Simulation summary

Compound & Symmetry & System & Functional & Remark & Result \\
\hline
Ta2MoCrN4 & P-6m2 & V substituting for Cr, 1 in 4 & r²SCAN & - & electronic DOS in a window of about ±0.4 eV centered on the Fermi energy 0.389 states/eV per atom \\
ordered InAs$_{0.4}$Sb$_{0.6}$ & Cm & $\mathrm{Se_{Sb}}$ (site 2 of 3), site fraction 1/9 & r²SCAN & doubtful & substitution energy E$_{sub}$ -0.51 eV \\
(11-20) Cd$_2$Hg$_2$STe$_3$ surface & R3m & 11.2 Å thick layer & HSEsol & - & calculated band gap 1.27 eV \\
VMoNbS6 & Cm & sheet, 1 layer & HSE06+D3(BJ) & - & E$_{vac}$ − E$_{VBM}$ 6.25 eV \\
Ti$_3$Si$_2$ & P4/mbm & - & SG4 & - & mean atomic volume 14.8 Å^3/atom \\
(100) TaPt$_2$Ni surface & Pmmn & 11.0 Å thick layer & r²SCAN & - & surface energy per unit area 2.18 J m⁻² \\
HfZrSe$_2$Te$_2$ & Pm & isolated sheet, layer count 4 & r²SCAN & doubtful & CBM depth below vacuum 5.02 eV \\
Al$_2$TaNbO$_8$ & Cm & - & GW (G0W0@r2SCAN) & - & calculated largest gap near E$_F$ 5.989 eV; calculated energy of the lowest unoccupied state relative to the highest occupied state 5.989 eV \\
Sc4PSe2S & P2/m & neutral Se-on-S antisite, 32-atom cell & HSE & - & electronic DOS in a window of about ±0.4 eV centered on the Fermi energy 0.362 states/eV per atom \\
cubic Sc$_3$In & - & $\mathrm{Zn_{In}}$, site fraction 1/8 & GGA-PBEsol & - & unit-cell edge length a 4.448 angstrom; avg. dopant–NN distance (12 neighbors) 3.097 angstrom; volume change per atom -0.967 % \\
gamma titanium aluminide & - & $\mathrm{Mg_{Al}}$, 25% Mg substitution & SCAN & - & electronic DOS in a window of about ±0.4 eV centered on the Fermi energy 0.870 states/eV per atom \\
Sn$_3$S$_4$Se$_2$ & C2/m & isolated sheet, 1-layer & r2SCAN+D3(BJ) & - & mean nearest-neighbor separation 2.596 angstrom; out-of-plane distance between the outermost atoms 3.212 angstrom; unit-cell edge length a 3.714 angstrom; lattice constant b 19.26 angstrom \\